Computed values

1. Sr<sub>3</sub>AcFe<sub>2</sub>O<sub>8</sub> [Amm2]: r²SCAN+U arithmetic mean of the phonon frequencies 276 cm⁻¹, Debye temperature from the mean phonon frequency 529 K, largest frequency gap in the phonon band structure 0 cm⁻¹, zero-point energy 51.3 meV per atom, constant-volume specific heat capacity at 298 K 0.404 kJ/(kg K)